Calculated properties

Formula & Symmetry & Theory & Result & measured \\
\hline
InZr$_3$N$_5$ & Cmcm & r2SCAN & mass density 6.83 g/cm^3; formation energy with respect to competing phases 90 meV per atom; atomisation energy per atom 6.16 eV per atom & - \\
Ni$_2$InSb$_3$ & P3 & r2SCAN+rVV10 & mass density 7.25 g/cm^3; formation energy with respect to competing phases 59 meV per atom; atomisation energy per atom 3.67 eV per atom; DOS at E$_F$ 0.32 per eV per atom & - \\
NbTeF$_2$ & P6/mmm & r2SCAN+rVV10 & mass density 4.10 g/cm^3; formation energy with respect to competing phases 90 meV per atom; atomisation energy per atom 4.92 eV per atom & - \\
Ti$_4$CrGa$_3$ & I4/mcm & r2SCAN & mass density 5.93 g/cm^3; formation energy with respect to competing phases 0 meV per atom; atomisation energy per atom 4.29 eV per atom; DOS at E$_F$ 0.50 per eV per atom & - \\
Cu5O4F & C2/c & r2SCAN & mass density 6.03 g/cm^3; formation energy with respect to competing phases 69 meV per atom; atomisation energy per atom 4.00 eV per atom & - \\
Ba(O$_2$)$_3$ & C2/c & r2SCAN & mass density 3.40 g/cm^3; formation energy with respect to competing phases 76 meV per atom; atomisation energy per atom 3.56 eV per atom & - \\
Zn$_2$OTe & P4$_1$2$_1$2 & r2SCAN+rVV10 & mass density 6.03 g/cm^3; formation energy with respect to competing phases 198 meV per atom; atomisation energy per atom 3.08 eV per atom & - \\
Ti$_2$W$_8$Mn$_5$ & P4$_2$/mnm & r2SCAN & mass density 13.80 g/cm^3; formation energy with respect to competing phases 92 meV per atom; atomisation energy per atom 5.92 eV per atom; DOS at E$_F$ 0.74 per eV per atom & - \\
Li$_7$O$_3$ & P6$_3$/mmc & r2SCAN & mass density 1.57 g/cm^3; formation energy with respect to competing phases 190 meV per atom; atomisation energy per atom 3.55 eV per atom; DOS at E$_F$ 0.05 per eV per atom & - \\
Ag$_2$MgO$_2$ & R$\bar{3}$m & r2SCAN & mass density 7.02 g/cm^3; formation energy with respect to competing phases 190 meV per atom; atomisation energy per atom 3.71 eV per atom; DOS at E$_F$ 0.64 per eV per atom & - \\
V$_3$Cr$_5$Ag$_2$ & P4/mmm & r2SCAN & mass density 7.23 g/cm^3; formation energy with respect to competing phases 210 meV per atom; atomisation energy per atom 3.51 eV per atom; DOS at E$_F$ 0.77 per eV per atom & - \\
Li$_3$MnNb$_3$O$_7$ & P3m1 & r2SCAN+U & mass density 5.59 g/cm^3; formation energy with respect to competing phases 38 meV per atom & - \\
alpha-MnTe & P6$_3$/mmc & r2SCAN+rVV10 & mass density 6.28 g/cm^3; formation energy with respect to competing phases 12 meV per atom; atomisation energy per atom 3.52 eV per atom & density 6 g/cm³ (hexagonal, 298 K), cohesive energy 585 kJ/mol (heats of formation) \\
MoF5 & C2/m & r2SCAN+U+rVV10 & mass density 4.05 g/cm^3; formation energy with respect to competing phases 56 meV per atom & MoF5 (monoclinic, C2/m): density 3.44 g/cm³ \\
CoS & Pa$\bar{3}$ & r2SCAN & mass density 4.51 g/cm^3; atomisation energy per atom 4.18 eV per atom & CoS (P63/mmc): cohesive energy 805 kJ/mol (heats of formation); CoS (amorphous): density 5.45 g/cm³ \\
Na4WSe4S & P-1 & r2SCAN & mass density 3.69 g/cm^3; formation energy with respect to competing phases 42 meV per atom; atomisation energy per atom 3.50 eV per atom & - \\